DFT results

low-density amorphous InGaZnO4 (4.75 g/cm³), O atom (neighbours Zn at 1.99 Å (which has 3 O), Zn at 2.05 Å (3 O), In at 2.16 Å (5 O), In at 2.17 Å (5 O); 2.8 Å from the defect) at an O vacancy (charge 0; the missing O was bonded to 1 In and 3 Zn; nearest metals Zn at 1.6 Å, In at 1.6 Å, Zn at 2.3 Å, Zn at 3.0 Å and Zn at 3.1 Å), 1 eV smearing, energy calibration from the experimental ZnO peak position by LAK with a full core hole on r2SCAN geometries (remark: not checked against measurements; a learned potential made the glass; includes a lasting rearrangement of the glass) => peak cross-section of the O K-edge absorption (1st of 3 peaks) 0.97 Mb, peak cross-section of the O K-edge absorption (2nd of 3 peaks) 0.98 Mb, peak cross-section of the O K-edge absorption (3rd of 3 peaks) 0.56 Mb